DFT results

According to r2SCAN meta-GGA, a (100)-oriented surface of CuBaAs (I41md) (4.4 Å film) has an electron affinity of 1.21 eV.
At the PBEsol+D3(BJ) level, a (11-20)-oriented surface of ordered Cs0.5K0.5CdP (P-3m1) (8.8 Å film) shows an electron affinity of 2.53 eV.
According to GGA-PBEsol, the (001) surface of LiBeN (P21/c) (9.4 Å film) has an electron affinity of 3.56 eV.
At the HSE03+SOC level, a (110)-oriented surface of NbSeI (F-43m) (9.4 Å film) (remark: doubtful: this k-mesh is coarse for a metal) shows an electron affinity of 4.77 eV.